- Ca<sub>3</sub>PtAl<sub>3</sub>Sn<sub>2</sub> (space group P-62m), (10-10) slab, film thickness 18.8 Å: vdW-DF3-opt1 work function 3.48 eV
- Sc3InAl4N8 (space group Cm), neutral Al vacancy (site 2 of 4), 32-atom cell, from the pure elements: DFT-HSE06 (remark: doubtful: it includes the strain energy of another functional's geometry) defect formation energy 8.91 eV
- Ta<sub>3</sub>Nb<sub>5</sub>C<sub>4</sub> (space group P3m1), Hf<sub>Ta</sub> (site 1 of 3), 1 out of 12: DFT-HSE06 density of states within about 0.4 eV of the Fermi level 0.234 states/eV per atom
- Ag<sub>8</sub>In (space group I4/mmm), (100) slab, film thickness 13.0 Å: r2SCAN+D3(BJ)-ATM (remark: doubtful) work function 4.12 eV
- Sc4InAl2N7 (space group Cm), neutral N vacancy (site 5 of 7), 42-atom cell, from the pure elements: SevenNet-0 (machine-learned potential) defect formation energy 3.54 eV
- K2SnSeTe (space group P-1), As substituting for Se, 1 in 6: r2SCAN+D3(BJ) (remark: doubtful: the moment doesn't fit the electron count, so bands are partly filled on this k-mesh) calculated widest gap near the Fermi level 0.849 eV, calculated gap between filled and empty levels 0.000 eV
- Au (space group C2/m), (110) slab, film thickness 9.9 Å: DFT-PBEsol surface energy 0.93 J/m2; vs measured: Au (Fm-3m): mean surface energy = 1.39 J/m² (at the melting point)
- FeCoPt<sub>2</sub> (space group I4/mmm): SevenNet-l3i5 (machine-learned potential) bulk modulus 225 GPa
- PtSTe (space group Pm), Se substituting for S (site 3 of 4), 1 in 16: r2SCAN+D3(BJ) density of states within about 0.4 eV of the Fermi level 0.307 states/eV per atom
- ScInAl<sub>6</sub>N<sub>8</sub> (space group P3m1), neutral Sc<sub>In</sub>, supercell of 64 atoms: HLE16 calculated widest gap near the Fermi level 2.852 eV, calculated gap between filled and empty levels 2.852 eV
- SrAl<sub>2</sub>Te<sub>4</sub> (space group P4/nbm): PET-OMat-S (machine-learned potential) shear modulus (Hill average) 13.61 GPa, Young's modulus (Hill average) 33.92 GPa, elastic constant C11 31.79 GPa, elastic constant C12 16.97 GPa, elastic constant C13 11.68 GPa, elastic constant C33 60.45 GPa
- SrCaAuSi3 (space group Fmmm), neutral Ca vacancy, 24-atom cell: DFT-r2SCAN mean outward shift of the defect site's first shell of neighbours 0.034 Å, largest shift of a host atom 0.091 Å